Calculated properties

Within ωB97M-V//ωB97X-D3(BJ), gaseous Rh(OH)3F3 is found to have a lowest-energy spin multiplicity of 4.
Within ωB97M-V//ωB97X-D3(BJ), gaseous Ta(SiH3)(CO)4 is found to have a lowest-energy spin multiplicity of 1.
Within ωB97M-V//ωB97X-D3(BJ), gaseous RhCp(vtms)⁻ (rearranged, anion of: (cyclopentadienyl)(vinyltrimethylsilane)rhodium) is found to have a multiplicity of the most stable spin state of 2.
Within ωB97M-V//ωB97X-D3(BJ), gaseous RhCl3(CO) is found to have a lowest-energy spin multiplicity of 1.
gaseous Cu(acac)(OOH) (acac: acetylacetonate) was studied in ωB97M-V//ωB97X-D3(BJ), where its lowest-energy spin multiplicity equals 2.